DFT results

Q: What does scalar-relativistic r²SCAN give for a pair of neutral Sn atoms in vacuum (lowest electronic state found, the interaction energy over the bare nuclei's repulsion) (remark: not checked against measurements)?
A: The screening function of the repulsive pair potential at 2.4 Å is -0.000133.

Q: What does scalar-relativistic r²SCAN give for the Ne + Te system (two neutral atoms in free space) (lowest electronic state found, the interaction energy over the bare nuclei's repulsion) (remark: not checked against measurements)?
A: The screening function of the repulsive pair potential at 0.5 Å is 0.0677, the screening function of the repulsive pair potential at 0.6 Å is 0.0465, the screening function of the repulsive pair potential at 0.7 Å is 0.0334, the screening function of the repulsive pair potential at 0.8 Å is 0.0244, the screening function of the repulsive pair potential at 0.9 Å is 0.0172 and the screening function of the repulsive pair potential at 1 Å is 0.0119.

Task: estimate the scalar-relativistic r²SCAN result for an isolated pair of neutral Fe and Ta atoms (lowest electronic state found, the interaction energy over the bare nuclei's repulsion) (remark: not checked against measurements).
Answer: screening function of the repulsive pair potential at 0.7 Å 0.0172, screening function of the repulsive pair potential at 0.8 Å 0.0108 and screening function of the repulsive pair potential at 0.9 Å 0.00686

Task: estimate the scalar-relativistic r²SCAN result for the Be + Ag system (two neutral atoms in free space) (lowest electronic state found, the interaction energy over the bare nuclei's repulsion) (remark: not checked against measurements).
Answer: screening function of the repulsive pair potential at 0.9 Å 0.0178, screening function of the repulsive pair potential at 1 Å 0.0121, screening function of the repulsive pair potential at 1.1 Å 0.00819, screening function of the repulsive pair potential at 1.2 Å 0.00552, screening function of the repulsive pair potential at 1.3 Å 0.00362 and screening function of the repulsive pair potential at 1.4 Å 0.00224

Task: estimate the scalar-relativistic r²SCAN result for the Rb + Y system (two neutral atoms in free space) (lowest electronic state found, the interaction energy over the bare nuclei's repulsion) (remark: not checked against measurements).
Answer: screening function of the repulsive pair potential at 1.3 Å 0.00419, screening function of the repulsive pair potential at 1.4 Å 0.00316, screening function of the repulsive pair potential at 1.5 Å 0.00240, screening function of the repulsive pair potential at 1.6 Å 0.00183, screening function of the repulsive pair potential at 1.8 Å 0.00105 and screening function of the repulsive pair potential at 2 Å 0.000595

Q: What does scalar-relativistic r²SCAN give for the Mo + I system (two neutral atoms in free space) (lowest electronic state found, the interaction energy over the bare nuclei's repulsion) (remark: not checked against measurements)?
A: The screening function of the repulsive pair potential at 1.4 Å is 0.00243, the screening function of the repulsive pair potential at 1.5 Å is 0.00172, the screening function of the repulsive pair potential at 1.6 Å is 0.00120, the screening function of the repulsive pair potential at 1.8 Å is 0.000509, the screening function of the repulsive pair potential at 2 Å is 0.000125 and the screening function of the repulsive pair potential at 2.2 Å is -8.14e-05.

Q: What does scalar-relativistic r²SCAN give for the Nb + Rh system (two neutral atoms in free space) (lowest electronic state found, the interaction energy over the bare nuclei's repulsion) (remark: not checked against measurements)?
A: The screening function of the repulsive pair potential at 0.3 Å is 0.123, the screening function of the repulsive pair potential at 0.35 Å is 0.0982, the screening function of the repulsive pair potential at 0.4 Å is 0.0787, the screening function of the repulsive pair potential at 0.45 Å is 0.0623, the screening function of the repulsive pair potential at 0.5 Å is 0.0502 and the screening function of the repulsive pair potential at 0.6 Å is 0.0342.

Task: estimate the scalar-relativistic r²SCAN result for the C + Ca system (two neutral atoms in free space) (lowest electronic state found, the interaction energy over the bare nuclei's repulsion) (remark: not checked against measurements).
Answer: screening function of the repulsive pair potential at 0.1 Å 0.518, screening function of the repulsive pair potential at 0.125 Å 0.455, screening function of the repulsive pair potential at 0.15 Å 0.404, screening function of the repulsive pair potential at 0.2 Å 0.322, screening function of the repulsive pair potential at 0.25 Å 0.255 and screening function of the repulsive pair potential at 0.3 Å 0.203

Q: What does scalar-relativistic r²SCAN give for an isolated pair of neutral S and Ta atoms (lowest electronic state found, the interaction energy over the bare nuclei's repulsion) (remark: not checked against measurements)?
A: The screening function of the repulsive pair potential at 0.25 Å is 0.160, the screening function of the repulsive pair potential at 0.3 Å is 0.122, the screening function of the repulsive pair potential at 0.35 Å is 0.0954, the screening function of the repulsive pair potential at 0.4 Å is 0.0756, the screening function of the repulsive pair potential at 0.45 Å is 0.0601 and the screening function of the repulsive pair potential at 0.5 Å is 0.0479.

Q: What does scalar-relativistic r²SCAN give for an isolated pair of neutral K and Bi atoms (lowest electronic state found, the interaction energy over the bare nuclei's repulsion) (remark: not checked against measurements; lacks spin-orbit coupling, which matters here)?
A: The screening function of the repulsive pair potential at 1.1 Å is 0.00662, the screening function of the repulsive pair potential at 1.2 Å is 0.00498, the screening function of the repulsive pair potential at 1.3 Å is 0.00374, the screening function of the repulsive pair potential at 1.4 Å is 0.00280, the screening function of the repulsive pair potential at 1.5 Å is 0.00209 and the screening function of the repulsive pair potential at 1.6 Å is 0.00155.

Task: estimate the scalar-relativistic r²SCAN result for an isolated pair of neutral Cu and Xe atoms (lowest electronic state found, the interaction energy over the bare nuclei's repulsion) (remark: not checked against measurements).
Answer: screening function of the repulsive pair potential at 0.7 Å 0.0228, screening function of the repulsive pair potential at 0.8 Å 0.0157, screening function of the repulsive pair potential at 0.9 Å 0.0107, screening function of the repulsive pair potential at 1 Å 0.00728, screening function of the repulsive pair potential at 1.1 Å 0.00501 and screening function of the repulsive pair potential at 1.2 Å 0.00349

Task: estimate the scalar-relativistic r²SCAN result for an isolated pair of neutral N and Os atoms (lowest electronic state found, the interaction energy over the bare nuclei's repulsion) (remark: not checked against measurements).
Answer: screening function of the repulsive pair potential at 0.5 Å 0.0519, screening function of the repulsive pair potential at 0.6 Å 0.0341 and screening function of the repulsive pair potential at 0.7 Å 0.0220

Task: estimate the scalar-relativistic r²SCAN result for an isolated pair of neutral N and Sr atoms (lowest electronic state found, the interaction energy over the bare nuclei's repulsion) (remark: not checked against measurements).
Answer: screening function of the repulsive pair potential at 1.6 Å 7.14e-05, screening function of the repulsive pair potential at 1.8 Å -0.000664 and screening function of the repulsive pair potential at 2 Å -0.000863

Task: estimate the scalar-relativistic r²SCAN result for the Si + S system (two neutral atoms in free space) (lowest electronic state found, the interaction energy over the bare nuclei's repulsion) (remark: not checked against measurements).
Answer: screening function of the repulsive pair potential at 0.125 Å 0.437, screening function of the repulsive pair potential at 0.15 Å 0.384, screening function of the repulsive pair potential at 0.2 Å 0.297, screening function of the repulsive pair potential at 0.25 Å 0.234, screening function of the repulsive pair potential at 0.3 Å 0.189 and screening function of the repulsive pair potential at 0.35 Å 0.158

Task: estimate the scalar-relativistic r²SCAN result for the Mg + Rh system (two neutral atoms in free space) (lowest electronic state found, the interaction energy over the bare nuclei's repulsion) (remark: not checked against measurements).
Answer: screening function of the repulsive pair potential at 0.5 Å 0.0670, screening function of the repulsive pair potential at 0.6 Å 0.0454, screening function of the repulsive pair potential at 0.7 Å 0.0319, screening function of the repulsive pair potential at 0.8 Å 0.0229, screening function of the repulsive pair potential at 0.9 Å 0.0164 and screening function of the repulsive pair potential at 1 Å 0.0115

Task: estimate the scalar-relativistic r²SCAN result for the Rh + Ir system (two neutral atoms in free space) (lowest electronic state found, the interaction energy over the bare nuclei's repulsion) (remark: not checked against measurements).
Answer: screening function of the repulsive pair potential at 0.9 Å 0.00736 and screening function of the repulsive pair potential at 1 Å 0.00490